Computed values

With r2SCAN+rVV10, we obtain for Ba₅LaSe₆ (#12) a DOS at EF of 0.24 per eV per atom. With r2SCAN, we obtain for CrRu₂Zn (#123) a DOS at EF of 0.80 per eV per atom. With r2SCAN+rVV10, we obtain for BaLa4S6 (Cmcm) a DOS at EF of 0.33 per eV per atom. Calculations on Sr₃Pt₃Ge (#12) with r2SCAN yield a DOS at EF of 0.38 per eV per atom.